## TiN [Fm-3m], A step (close-packed, with a square microfacet) on the Ti-ended (111) surface, unreconstructed, one layer high, from the vicinal (223) surface with terraces 12.0 Å wide, second lowest-energy edge termination in PBEsol at midway chemical potentials, whose least coordinated atom is Ti with 3 neighbours, with 0.33 more N atoms per period than the crystal and its terraces would have
GGA-PBEsol results
lowering of the step energy by relaxation (per period): 226 meV
number of missing neighbours per period (within 2.53 Å, beyond the terraces'): 0.00
step period: 2.98 Å
step height: 2.43 Å